| compound | symmetry | theory | result |
|---|---|---|---|
| Ru5Ir4 | I4/mmm, tetragonal | r²SCAN | shear modulus G 239 GPa; elastic modulus (E) 586 GPa |
| Sc2BiSe | I41/amd, tetragonal | r2SCAN, from the optical spectrum | plasma frequency of the Drude term 3.59 eV |